Simulation summary

Ni2Co3Pd (P-6m2), -1.5% biaxial strain in the (11-20) plane by PET-OMat-S (machine-learned potential) → lowest ω_opt(Γ) (< 0 if imaginary) 71.98 cm^-1
FrCs2I2Br (#8) by r²SCAN → theoretical direct gap Eg,dir 4.306 eV